{"compound": "methylated silica glass (SiCOH) with equal numbers of methyl groups and Si atoms (simulation cell Si22C22O33H66)", "system": "reaction Si-CH3 + HCl → Si-Cl + CH4 of one molecule with one Si-CH3 bond, at one 1.85 Å bond picked for a low product, with the attacked Si bonded to 2 O and 2 C, and the leaving C to 3 H and 1 Si at angles of 110°, 111° and 112° to the bond, in the product", "method": "r2SCAN+rVV10", "remark": "the glass is a bond-switching model", "distance between the attacked Si and the Cl of the molecule [Å]": 2.06}
{"compound": "hydrogenated amorphous silicon carbide (SiC:H) with 42% H (modelled as Si40C44H60)", "system": "reaction Si-CH3 + HCl → Si-Cl + CH4 of one molecule with one Si-CH3 bond, at one 1.89 Å bond picked as typical, with the attacked Si bonded to 3 C and 1 Si, and the leaving C to 3 H and 1 Si at angles of 107°, 107° and 119° to the bond, in the product", "method": "r2SCAN+rVV10", "remark": "the glass is a bond-switching model", "distance between the attacked Si and the Cl of the molecule [Å]": 2.11}
{"compound": "porous methylated silica glass (SiCOH) containing two CH3 groups per three Si (modeled by Si27C18O45H54)", "system": "reaction Si-CH3 + HCl → Si-Cl + CH4 of one molecule with one Si-CH3 bond, cleavage product of one typical scissile bond (1.84 Å), from attack at Si bearing 3 O and 1 C, leaving-group C attached to 3 H and 1 Si at 111°, 111° and 112° to the original bond", "method": "r2SCAN+rVV10", "remark": "the glass is a bond-switching model", "distance between the attacked Si and the Cl of the molecule [Å]": 2.05}
{"compound": "a-SiCN:H (39 at.% H, Si36N22C28H54)", "system": "reaction Si-CH3 + HCl → Si-Cl + CH4 of one molecule with one Si-CH3 bond, at one 1.87 Å bond picked as typical, with the attacked Si bonded to 4 C, and the leaving C to 3 H and 1 Si at angles of 111°, 111° and 112° to the bond, in the product", "method": "r2SCAN+rVV10", "remark": "the glass is a bond-switching model", "distance between the attacked Si and the Cl of the molecule [Å]": 2.10}